First-principles data

compound	space group	case	method	remark	result
VWFe₄ intermetallic	F-43m	-	r2SCAN meta-GGA	-	DOS within ~0.2 eV of EF 0.657 states/eV per atom; spin polarization near the Fermi level 9.48 %; G_VRH 114.9 GPa; Young's modulus E in the Hill approximation 288.2 GPa; elastic constant C11 330.6 GPa; elastic constant C12 127.5 GPa
cadmium copper zinc oxide CdCu₂ZnO₄	Pmmm	-	DFT-LDA	-	DOS within ~0.2 eV of EF 0.368 states/eV per atom
ordered Ta₀.₅Nb₀.₅C	P-3m1	at 4 GPa	rSCAN	-	computed band gap 0.00 eV
palladium indium tin antimonide Pd₆In₂SnSb	P-6m2	-	PBEsol+DMFT	-	maximum PM-phase persistent d-shell moment 0.022 Bohr magnetons; max. instantaneous d moment 0.691 Bohr magnetons; quasiparticle mass enhancement 1.016
Bi1 Sc5 Se6 Te3	P3m1	-	TM	-	computed band gap 0.84 eV
rubidium magnesium sodium telluride RbMgNaTe₂	I-4m2	-	r2SCAN meta-GGA	-	mean atomic volume 35.2 A^3/atom
lead lanthanum niobium oxide Pb₂LaNbO₆	C2/m	-	r2SCAN meta-GGA	-	isotropic aggregate VS 2.238 km s⁻¹; Debye temperature from elastic wave velocities 298.8 K
barium yttrium oxide Ba₂Y₂O₅	P2₁/c	-	DFT (PBEsol)	doubtful: the cell's symmetry or starting geometry may have kept it from a lower structure	strong optical absorption onset E_onset at 10 μm⁻¹ 4.655 eV; power reflection coefficient at 589 nm 9.886 %; index of refraction at 589 nm 1.917; index of refraction at 193 nm 2.273; extinction coefficient κ (λ = 193 nm) 1.111
La1 O1 Te1	Cmce	ε_biax = +1% in the (001) plane	r2SCAN meta-GGA	-	first-shell O bond distance (max.) 2.530 Å; out-of-plane strain normal to (001) -0.757 %
Al4 Ge1 O14 Si3	R-3m	-	r2SCAN meta-GGA	-	strong optical absorption onset E_onset at 10 μm⁻¹ 4.946 eV; power reflection coefficient at 589 nm 9.048 %; index of refraction at 589 nm 1.860; extinction coefficient κ (λ = 589 nm) 0.000; index of refraction at 193 nm 1.971; extinction coefficient κ (λ = 193 nm) 0.133
Mg₂HfAl intermetallic	P4/mmm	using the Mg₂HfIn cell parameters	HSE06 hybrid DFT	-	computed band gap 0.00 eV
tantalum cadmium nitride Ta₃CdN	Cmcm	-	MACE-MPA-0 (machine-learned potential)	-	formation energy -0.32 eV/atom